{"formula": "ordered Rb0.5Li0.5TaO3", "sg": "Amm2, No. 38", "xc": "SevenNet-0 (machine-learned potential)", "lowest optical phonon at the zone centre (negative if imaginary) [cm⁻¹]": -178.2}
{"formula": "Zn6SSe4Te", "sg": "P3m1, No. 156", "xc": "MACE-MPA-0 (machine-learned potential)", "lowest optical phonon at the zone centre (negative if imaginary) [cm⁻¹]": 27.79}
{"formula": "CeOS", "sg": "F-43m, No. 216", "xc": "SevenNet-0 (machine-learned potential)", "lowest optical phonon at the zone centre (negative if imaginary) [cm⁻¹]": 84.95}
{"formula": "ZnHgMgTe3", "sg": "P3m1, No. 156", "xc": "DFT-PBE", "lowest optical phonon at the zone centre (negative if imaginary) [cm⁻¹]": 22.48}
{"formula": "RuCoNiSi6", "sg": "P3m1", "xc": "PET-OMat-S (machine-learned potential)", "lowest optical phonon at the zone centre (negative if imaginary) [cm⁻¹]": 81.53}
{"formula": "Sc4VN5", "sg": "R-3m", "xc": "MACE-MPA-0 (machine-learned potential)", "lowest optical phonon at the zone centre (negative if imaginary) [cm⁻¹]": 90.49}
{"formula": "ordered Cs1.5Rb0.5PtCl6", "sg": "P-4m2, No. 115", "case": "+2.25% shear strain between [001] and [100]", "xc": "DFT-PBE", "lowest optical phonon at the zone centre (negative if imaginary) [cm⁻¹]": 30.61, "mean electronic relative permittivity": 2.946, "long-wavelength refractive index (mean over directions)": 1.716}
{"formula": "nickeline (NiAs)", "sg": "P63/mmc", "case": "-0.8% biaxial strain in the (0001) plane", "xc": "DFT-PBE", "lowest optical phonon at the zone centre (negative if imaginary) [cm⁻¹]": 116.1}
{"formula": "SnIn2Li", "sg": "Fm-3m, No. 225", "xc": "MACE-MPA-0 (machine-learned potential)", "lowest optical phonon at the zone centre (negative if imaginary) [cm⁻¹]": 76.19}
{"formula": "KMgScN2", "sg": "P-4m2", "case": "+0.8% uniaxial strain along [001]", "xc": "AM05", "lowest optical phonon at the zone centre (negative if imaginary) [cm⁻¹]": 53.74}
{"formula": "SnS2O6", "sg": "Pa-3, No. 205", "xc": "MACE-MPA-0 (machine-learned potential)", "lowest optical phonon at the zone centre (negative if imaginary) [cm⁻¹]": 50.37}
{"formula": "Al2PSb", "sg": "R3m", "case": "at 8 GPa", "xc": "DFT-PBE", "lowest optical phonon at the zone centre (negative if imaginary) [cm⁻¹]": 56.34}